First-principles data

1. PtZn$_{3}$ (space group I4/mmm, no. 139): AM05 (remark: doubtful: it includes the strain energy of another functional's geometry) heat of formation -0.40 eV atom⁻¹
2. Ta$_{2}$NiRh (space group Pmm2, no. 25), superlattice with 1/1 periodicity: r2SCAN+rVV10 heat of formation -0.28 eV atom⁻¹
3. Hf2InN (space group R-3m): r²SCAN heat of formation -1.14 eV atom⁻¹
4. AgCu$_{2}$I$_{2}$Br$_{2}$ (space group Cmm2, no. 35), superlattice with 1/1 periodicity: r²SCAN heat of formation -0.45 eV atom⁻¹
5. CuAl2-type Mo$_{2}$B: WC (remark: doubtful: it includes the strain energy of another functional's geometry) heat of formation -0.35 eV atom⁻¹ [lab value: formation enthalpy = -106.8 kJ/mol (tetragonal)]
6. BaCuAs (space group Cmcm): r2SCAN-L (remark: doubtful: it includes the strain energy of another functional's geometry) heat of formation -0.85 eV atom⁻¹
7. TiPtCuAu (space group I-4m2): RPA@PBEsol (remark: doubtful: it includes the strain energy of another functional's geometry) heat of formation -0.47 eV atom⁻¹
8. SrY$_{2}$Se$_{4}$ (space group P2/m, no. 10): vdW-DF3-opt2 (remark: doubtful: it includes the strain energy of another functional's geometry) heat of formation -1.99 eV atom⁻¹
9. Ti$_{4}$MoCo$_{3}$ (space group P4/mmm, no. 123): GGA-PBEsol heat of formation -0.34 eV atom⁻¹
10. L21 TaNi$_{2}$Al: GGA-PBEsol heat of formation -0.47 eV atom⁻¹
11. AgAuCu4 (space group C2/m), 2 + 2 superlattice: GGA-PBEsol heat of formation 0.02 eV atom⁻¹
12. Zn$_{2}$C (space group Fm$\bar{3}$m, no. 225): TM heat of formation 0.65 eV atom⁻¹